Computed values

Crystal; Symmetry; Theory; Absolute value of the nuclear quadrupole coupling constant of strontium [MHz]; Highest Sr NQR frequency [MHz]; V_zz(Tc) [×10²¹ V/m²]; Tc-site field-gradient asymmetry parameter; Absolute value of the nuclear quadrupole coupling constant of technetium [MHz]; Highest Tc NQR frequency [MHz]
Ba2SrTc2N6; C2/m, #12; DFT-r2SCAN; 50.4; 8.39; 17.5; 0.40; 54.5; 8.97